DFT results

Calculations on BaMgAg2V2O8 (P-3) with PET-OMat-S (machine-learned potential) yield a shear modulus (Hill average) of 27.47 GPa, a Young's modulus (Hill average) of 73.87 GPa, an elastic constant C11 of 134.7 GPa, an elastic constant C12 of 74.37 GPa, an elastic constant C13 of 51.80 GPa and an elastic constant C33 of 102.0 GPa.
With SevenNet-0 (machine-learned potential), we obtain for Zn3GeO4 (P1) a shear modulus (Hill average) of 24.41 GPa, a Young's modulus (Hill average) of 64.97 GPa, a Poisson's ratio (Hill average) of 0.331, a longitudinal speed of sound in a polycrystal of 4.565 km/s, a transverse speed of sound in a polycrystal of 2.296 km/s and an elastic Debye temperature of 311.4 K.
Calculations on the zirconium titanium chromium nitride Zr4TiCrN6 (C2/m) with MACE-MPA-0 (machine-learned potential) yield a shear modulus (Hill average) of 105.5 GPa, a Young's modulus (Hill average) of 272.8 GPa, a Poisson's ratio (Hill average) of 0.293, a longitudinal speed of sound in a polycrystal of 7.401 km/s, a transverse speed of sound in a polycrystal of 4.003 km/s and an elastic Debye temperature of 588.6 K.
Calculations on the zirconium palladium germanide Zr4Pd7Ge6 (Im-3m) with MACE-MPA-0 (machine-learned potential) yield a shear modulus (Hill average) of 57.34 GPa, a Young's modulus (Hill average) of 152.7 GPa, an elastic constant C11 of 226.5 GPa, an elastic constant C12 of 113.8 GPa, an elastic constant C44 of 58.03 GPa and a Poisson's ratio (Hill average) of 0.332.
Calculations on V2Au intermetallic (C2/m) with PET-OMat-S (machine-learned potential) yield a shear modulus (Hill average) of 53.96 GPa, a Young's modulus (Hill average) of 145.1 GPa, a Poisson's ratio (Hill average) of 0.344, a longitudinal speed of sound in a polycrystal of 4.524 km/s, a transverse speed of sound in a polycrystal of 2.204 km/s and an elastic Debye temperature of 299.6 K.
Calculations on Zr3MoCN3 (P4/mmm) with MACE-MPA-0 (machine-learned potential) yield a shear modulus (Hill average) of 145.7 GPa, a Young's modulus (Hill average) of 373.9 GPa, an elastic constant C11 of 552.0 GPa, an elastic constant C12 of 146.4 GPa, an elastic constant C13 of 151.2 GPa and an elastic constant C33 of 584.7 GPa.
Calculations on SrCdS2O8 (R-3) with SevenNet-l3i5 (machine-learned potential) yield a shear modulus (Hill average) of 21.93 GPa, a Young's modulus (Hill average) of 57.67 GPa, an elastic constant C11 of 90.89 GPa, an elastic constant C12 of 46.27 GPa, an elastic constant C13 of 36.63 GPa and an elastic constant C33 of 60.98 GPa.
Calculations on Al2SSeTe (Cm) (in the unit cell of Ga2SSeTe) with PBEsol yield a shear modulus (Hill average) of 18.28 GPa, a Young's modulus (Hill average) of 45.39 GPa, a Poisson's ratio (Hill average) of 0.242, a longitudinal speed of sound in a polycrystal of 3.774 km/s and a transverse speed of sound in a polycrystal of 2.202 km/s.
With MACE-MPA-0 (machine-learned potential), we obtain for V2Rh3 intermetallic (I4/mmm) a shear modulus (Hill average) of 87.93 GPa, a Young's modulus (Hill average) of 231.2 GPa, an elastic constant C11 of 357.4 GPa, an elastic constant C12 of 81.81 GPa, an elastic constant C13 of 167.9 GPa and an elastic constant C33 of 330.2 GPa.
With PET-MAD-S 1.6 (machine-learned potential), we obtain for Lu3Sb2Te (P63/mmc) a shear modulus (Hill average) of 42.21 GPa, a Young's modulus (Hill average) of 104.5 GPa, an elastic constant C11 of 110.8 GPa, an elastic constant C12 of 38.46 GPa, an elastic constant C13 of 47.46 GPa and an elastic constant C33 of 109.6 GPa.
Calculations on RhCu5Ir3 (Imm2) with MACE-MPA-0 (machine-learned potential) yield a shear modulus (Hill average) of 65.16 GPa, a Young's modulus (Hill average) of 176.0 GPa, a Poisson's ratio (Hill average) of 0.350, a longitudinal speed of sound in a polycrystal of 4.495 km/s, a transverse speed of sound in a polycrystal of 2.157 km/s and an elastic Debye temperature of 306.0 K.
With PET-OMAD-S (machine-learned potential), we obtain for Sc4AuAg2Al intermetallic (R-3m) (in the unit cell of Sc4AuAg2In) a shear modulus (Hill average) of 31.37 GPa, a Young's modulus (Hill average) of 83.09 GPa, an elastic constant C11 of 130.4 GPa, an elastic constant C12 of 60.96 GPa, an elastic constant C13 of 43.92 GPa and an elastic constant C33 of 150.3 GPa.
With PET-OMat-S (machine-learned potential), we obtain for Hf3CN2 (C2/m) (C2/m ordering, 50% unlike pairs) a shear modulus (Hill average) of 159.1 GPa, a Young's modulus (Hill average) of 393.4 GPa, a Poisson's ratio (Hill average) of 0.236, a longitudinal speed of sound in a polycrystal of 5.882 km/s, a transverse speed of sound in a polycrystal of 3.458 km/s and an elastic Debye temperature of 498.9 K.
With PET-OMat-S (machine-learned potential), we obtain for Ba2AlSiP (P21/m) a shear modulus (Hill average) of 15.47 GPa, a Young's modulus (Hill average) of 38.99 GPa, a Poisson's ratio (Hill average) of 0.260, a longitudinal speed of sound in a polycrystal of 3.627 km/s, a transverse speed of sound in a polycrystal of 2.066 km/s and an elastic Debye temperature of 213.1 K.
With PET-OMat-S (machine-learned potential), we obtain for Nb3HfSi2Sn2 (P-6m2) a shear modulus (Hill average) of 62.88 GPa, a Young's modulus (Hill average) of 161.8 GPa, an elastic constant C11 of 173.6 GPa, an elastic constant C12 of 88.27 GPa, an elastic constant C13 of 108.2 GPa and an elastic constant C33 of 190.0 GPa.
Calculations on Pu2O2Se (P-3m1) with MACE-MPA-0 (machine-learned potential) yield a shear modulus (Hill average) of 51.85 GPa, a Young's modulus (Hill average) of 133.7 GPa, an elastic constant C11 of 160.1 GPa, an elastic constant C12 of 78.87 GPa, an elastic constant C13 of 70.26 GPa and an elastic constant C33 of 192.0 GPa.
Calculations on Cs2Zn2BiP (P-6m2) with PBEsol yield a shear modulus (Hill average) of 15.63 GPa, a Young's modulus (Hill average) of 39.49 GPa, an elastic constant C11 of 62.79 GPa, an elastic constant C12 of 30.66 GPa, an elastic constant C13 of 8.48 GPa and an elastic constant C33 of 42.30 GPa.
Calculations on the calcium gallium oxide Ca3Ga2O6 (I4/mmm) with MACE-MPA-0 (machine-learned potential) yield a shear modulus (Hill average) of 45.13 GPa, a Young's modulus (Hill average) of 120.8 GPa, an elastic constant C11 of 167.2 GPa, an elastic constant C12 of 153.1 GPa, an elastic constant C13 of 61.27 GPa and an elastic constant C33 of 239.5 GPa.
Calculations on Hg3STe2 (Imm2) with PBEsol yield a shear modulus (Hill average) of 14.37 GPa, a Young's modulus (Hill average) of 39.07 GPa, a Poisson's ratio (Hill average) of 0.360, a longitudinal speed of sound in a polycrystal of 2.890 km/s, a transverse speed of sound in a polycrystal of 1.352 km/s and an elastic Debye temperature of 143.8 K.
Calculations on Hg2SiSe4 (I-42m) (in the unit cell of Hg2SiS4) with PBEsol yield a shear modulus (Hill average) of 12.67 GPa, a Young's modulus (Hill average) of 35.27 GPa, an elastic constant C11 of 75.77 GPa, an elastic constant C12 of 36.19 GPa and an elastic constant C13 of 51.62 GPa.
With PET-OMAD-S (machine-learned potential), we obtain for PbSi6CGe6 (Cm) a shear modulus (Hill average) of 41.56 GPa, a Young's modulus (Hill average) of 105.6 GPa, a Poisson's ratio (Hill average) of 0.270, a longitudinal speed of sound in a polycrystal of 5.222 km/s, a transverse speed of sound in a polycrystal of 2.930 km/s and an elastic Debye temperature of 356.6 K.
With MACE-MPA-0 (machine-learned potential), we obtain for the potassium rubidium silver oxide KRb2Ag3O6 (C2/m) (C2/m ordering, 67% unlike pairs) a shear modulus (Hill average) of 16.14 GPa, a Young's modulus (Hill average) of 42.58 GPa, a highest zone-centre vibration of the computed cell of 476.5 cm⁻¹, an energy relative to the P2/m order of 0.123 meV/atom, a Poisson's ratio (Hill average) of 0.319 and a longitudinal speed of sound in a polycrystal of 3.537 km/s.
Calculations on Mg3Hg2Se5 (R3m) with SevenNet-l3i5 (machine-learned potential) yield a shear modulus (Hill average) of 15.59 GPa, a Young's modulus (Hill average) of 41.73 GPa, an elastic constant C11 of 68.98 GPa, an elastic constant C12 of 33.47 GPa, an elastic constant C13 of 28.13 GPa and an elastic constant C33 of 70.82 GPa.
With PET-MAD-S 1.6 (machine-learned potential), we obtain for InMoIr2 (P4/mmm) a shear modulus (Hill average) of 102.0 GPa, a Young's modulus (Hill average) of 262.9 GPa, an elastic constant C11 of 364.9 GPa, an elastic constant C12 of 111.3 GPa, an elastic constant C13 of 141.1 GPa and an elastic constant C33 of 352.5 GPa.